First-principles data

We ran DFT (PBEsol) on Nb<sub>2</sub>SrBaO<sub>6</sub> (space group Fm-3m) (remark: doubtful: the cell and its end members may not have kept one structure) and found that its ΔH<sub>mix</sub> relative to BaNbO<sub>3</sub> (Pm-3m) and SrNbO<sub>3</sub> (Pm-3m) is 3.074 meV/atom.